Computed values

- delta-AuSn (P63/mmc): revPBE (remark: doubtful) density of states within about 0.4 eV of the Fermi level 0.354 states/eV per atom